{"compound": "Zn at the Σ11 (113)[1-10] symmetric tilt grain boundary in fcc Cu", "system": "substituting for Cu, 4.72 solute atoms per nm²", "method": "r2SCAN", "d_min(Zn-Cu) [angstrom]": 2.53, "Bader charge of the Zn solute [e]": 0.25, "change in grain boundary normal expansion with respect to the clean boundary [angstrom]": 0.08}